Calculated properties

With TASK on r2SCAN geometries, we obtain for α-Ga2O3 (R-3c) doped with Ti on 1.56% of the Ga sites (6.5×10²⁰ cm⁻³) (periodic array of neutral dopants, at the undoped r2SCAN lattice, site symmetry 1, no spin-orbit coupling) (remark: not checked against measurements; another form is close in energy, and other methods may prefer it) a mean energy of the third-lowest minority-spin Ti d level in the conduction band (above the valence band edge) of 7.94 eV, a bottom of the third-lowest minority-spin Ti d level in the conduction band (above the valence band edge) of 7.86 eV, a top of the third-lowest minority-spin Ti d level in the conduction band (above the valence band edge) of 8.05 eV, a filling of the third-lowest minority-spin Ti d level in the conduction band of 0.0 % and a share on Ti of the third-lowest minority-spin Ti d level in the conduction band of 33 %.